{"formula": "Ca2ZrTiN4", "sg": "P2/m, monoclinic", "xc": "DFT (r2SCAN)", "electrons per atom (filled shells, Zr 4d)": 2.1, "band centre from the valence band top (filled shells, Zr 4d) [eV]": -3.08, "electrons per atom (filled shells, Ti 3d)": 2.2, "band centre from the valence band top (filled shells, Ti 3d) [eV]": -2.82, "electrons per atom (filled shells, N 2p)": 4.4, "band centre from the valence band top (filled shells, N 2p) [eV]": -2.41}
{"formula": "PtSiSb", "sg": "Pbca, orthorhombic", "xc": "DFT (r2SCAN)", "electrons per atom (filled shells, Sb 5p)": 3.3, "band centre from the valence band top (filled shells, Sb 5p) [eV]": -3.43}
{"formula": "TlGeVI6", "sg": "P312, trigonal", "xc": "r²SCAN+U+rVV10", "electrons per atom (filled shells, Tl 6s)": 1.9, "band centre from the valence band top (filled shells, Tl 6s) [eV]": -4.27, "electrons per atom (filled shells, Tl 6p)": 1.0, "electrons per atom (filled shells, Ge 4s)": 1.8, "band centre from the valence band top (filled shells, Ge 4s) [eV]": -7.12, "electrons per atom (filled shells, Ge 4p)": 2.0}
{"formula": "C13H14AgBF4N2S2", "sg": "P-1", "xc": "r²SCAN+rVV10", "electrons per atom (filled shells, N 2p)": 3.6, "band centre from the valence band top (filled shells, N 2p) [eV]": -4.97, "electrons per atom (filled shells, H 1s)": 0.7, "band centre from the valence band top (filled shells, H 1s) [eV]": -5.95, "electrons per atom (filled shells, S 3p)": 3.9, "band centre from the valence band top (filled shells, S 3p) [eV]": -2.87}
{"formula": "LaScNi2Ge2", "sg": "P-3m1, trigonal", "xc": "DFT (r2SCAN)", "electrons per atom (filled shells, La 5d)": 2.1, "band centre from the Fermi level (filled shells, La 5d) [eV]": -2.21, "electrons per atom (filled shells, La 4f)": 0.2, "band centre from the Fermi level (filled shells, La 4f) [eV]": -1.47, "electrons per atom (filled shells, Sc 3d)": 1.9, "band centre from the Fermi level (filled shells, Sc 3d) [eV]": -2.35}
{"formula": "V5Ni7", "sg": "C2/m, monoclinic", "xc": "DFT (r2SCAN)", "electrons per atom (filled shells, V 3d)": 4.0, "band centre from the Fermi level (filled shells, V 3d) [eV]": -2.10, "electrons per atom (filled shells, Ni 3d)": 8.8, "band centre from the Fermi level (filled shells, Ni 3d) [eV]": -2.36}
{"formula": "Li4EuN2", "sg": "I4_1/amd, tetragonal", "xc": "DFT (r2SCAN)", "electrons per atom (filled shells, Eu 5d)": 1.4, "band centre from the Fermi level (filled shells, Eu 5d) [eV]": -2.83, "electrons per atom (filled shells, Eu 4f)": 6.7, "band centre from the Fermi level (filled shells, Eu 4f) [eV]": -0.27, "electrons per atom (filled shells, N 2p)": 4.5, "band centre from the Fermi level (filled shells, N 2p) [eV]": -2.70}
{"formula": "YRh2Bi2", "sg": "Pmmn, orthorhombic", "xc": "DFT (r2SCAN)", "electrons per atom (filled shells, Bi 6p)": 3.2, "band centre from the Fermi level (filled shells, Bi 6p) [eV]": -3.58}